compound  functional  remark  result
Hf24.4Ba6.6La5.5O63.6 glass  r2SCAN+rVV10  a learned potential made the glass  mass density 7.905 g/cm3; elastic modulus 93.585 GPa; mean number of nearest neighbours around a cation 6.418; bond length averaged over all bonds 2.297 Å; ΔE_f -3.669 eV/atom
amorphous Sb28Si20Te30Se22  r2SCAN+rVV10  a learned potential made the glass  mass density 4.76 g/cm3